Calculated properties

At the TASK level, DB_As + H (As back-bonded to 2 Ga and 1 In) near the Al2O3/In0.5Ga0.5As(110) interface (d = 0.6 Å into In0.5Ga0.5As, measured from interface 1 (Al2O3 on the upper (110) face of In0.5Ga0.5As)) (remark: one site in one model; one charge is only metastable; a lower structure may be missing; includes a wider rearrangement of the stack; the carrier is trapped on other atoms nearby; the same calculation in HSE06 missed its lab check) shows a transition level above valence band of In0.5Ga0.5As (+2/+1) of -0.25 eV.